Calculated properties

gaseous Ru(CO)4(SMe2), name: tetracarbonyl(dimethyl sulfide)ruthenium by ωB97X-D3(BJ) -> Hirshfeld charge on Ru 0.12 e, minimum Hirshfeld charge on a single CO ligand -0.11 e, highest sum of the C and O Hirshfeld charges within one carbonyl ligand -0.04 e, Hirshfeld charge on the dimethyl sulfide ligand 0.26 e
gaseous RuH3⁺, triplet, rearranged, cation of: ruthenium trihydride by ωB97X-D3(BJ) -> Hirshfeld charge on Ru 0.83 e, lowest H Hirshfeld atomic charge 0.02 e, most positive H net atomic charge by Hirshfeld partitioning 0.08 e, integrated spin density on the Ru atom (Hirshfeld partitioning) 1.99, minimum Hirshfeld atomic spin population ρ_s(H) -0.01, highest Hirshfeld atomic spin density on any H atom 0.01
gaseous Ru(CO)2(CNMe)⁻, doublet, anion of: dicarbonyl(methyl isocyanide)ruthenium by ωB97X-D3(BJ) -> Hirshfeld charge on Ru 0.03 e, minimum Hirshfeld charge on a single CO ligand -0.36 e, highest sum of the C and O Hirshfeld charges within one carbonyl ligand -0.30 e, Hirshfeld charge on the methyl isocyanide ligand -0.37 e, integrated spin density on the Ru atom (Hirshfeld partitioning) 0.62, minimum Hirshfeld spin population of an individual coordinated CO 0.12
gaseous Ru(Me-amd)2⁺, doublet, cation of: bis(N,N'-dimethylacetamidinato)ruthenium by ωB97X-D3(BJ) (remark: a ground state's spin is unsure) -> Hirshfeld charge on Ru 0.60 e, Hirshfeld charge on each N,N'-dimethylacetamidinato ligand 0.20 e, integrated spin density on the Ru atom (Hirshfeld partitioning) 0.72, Hirshfeld spin population on each N,N'-dimethylacetamidinato ligand 0.14
gaseous RuF2(CO)2⁻, doublet, anion of: dicarbonyldifluororuthenium by ωB97X-D3(BJ) -> Hirshfeld charge on Ru 0.34 e, Hirshfeld (stockholder) charge of each F atom -0.46 e, net Hirshfeld charge of each carbonyl (CO) ligand -0.21 e, integrated spin density on the Ru atom (Hirshfeld partitioning) 1.00, per-atom F Hirshfeld spin population 0.01, sum of the C and O Hirshfeld spin populations in each carbonyl ligand -0.01
gaseous Ru(CO)4(CNMe), name: tetracarbonyl(methyl isocyanide)ruthenium by ωB97X-D3(BJ) -> Hirshfeld charge on Ru 0.15 e, minimum Hirshfeld charge on a single CO ligand -0.10 e, highest sum of the C and O Hirshfeld charges within one carbonyl ligand -0.03 e, Hirshfeld charge on the methyl isocyanide ligand 0.18 e
gaseous Ru(C2H4)(CO)2⁻, doublet, anion of: dicarbonyl(ethylene)ruthenium by ωB97X-D3(BJ) -> Hirshfeld charge on Ru 0.18 e, ethylene ligand charge (Hirshfeld) -0.53 e, net Hirshfeld charge of each carbonyl (CO) ligand -0.32 e, integrated spin density on the Ru atom (Hirshfeld partitioning) 1.00, Hirshfeld spin population on the ethylene ligand 0.02, sum of the C and O Hirshfeld spin populations in each carbonyl ligand -0.01
gaseous Ru(CO)(PMe3)⁻, doublet, anion of: carbonyl(trimethylphosphine)ruthenium by ωB97X-D3(BJ) -> Hirshfeld charge on Ru -0.31 e, Hirshfeld partial charge on the carbonyl (CO) ligand -0.48 e, Hirshfeld charge on the trimethylphosphine ligand -0.21 e, integrated spin density on the Ru atom (Hirshfeld partitioning) 0.67, spin population (Hirshfeld) of coordinated CO 0.18, Hirshfeld-integrated spin density ρ_s on the PMe3 group 0.15
gaseous Ru(CO)4(N2)⁻, doublet, in loosely held pieces, anion of: tetracarbonyl(dinitrogen)ruthenium by ωB97X-D3(BJ) -> Hirshfeld charge on Ru 0.07 e, integrated spin density on the Ru atom (Hirshfeld partitioning) 0.54
gaseous Ru(allyl)2(cod), name: bis(allyl)(1,5-cyclooctadiene)ruthenium by ωB97X-D3(BJ) -> Hirshfeld charge on Ru 0.40 e, Hirshfeld charge on each allyl ligand -0.12 e, Hirshfeld charge on the 1,5-cyclooctadiene ligand -0.16 e
gaseous RuCl(CO), name: carbonylchlororuthenium by ωB97X-D3(BJ) (remark: a ground state's spin is unsure) -> Hirshfeld charge on Ru 0.48 e, Hirshfeld charge on Cl -0.40 e, Hirshfeld partial charge on the carbonyl (CO) ligand -0.09 e, integrated spin density on the Ru atom (Hirshfeld partitioning) 2.96, integrated spin density on the Cl atom (Hirshfeld partitioning) 0.04, spin population (Hirshfeld) of coordinated CO 0.01
gaseous RuOBr⁻, quintet, anion of: bromooxoruthenium by ωB97X-D3(BJ) -> Hirshfeld charge on Ru 0.12 e, Hirshfeld charge on O -0.57 e, Hirshfeld charge on Br -0.54 e, integrated spin density on the Ru atom (Hirshfeld partitioning) 3.22, integrated spin density on the O atom (Hirshfeld partitioning) 0.65, integrated spin density on the Br atom (Hirshfeld partitioning) 0.13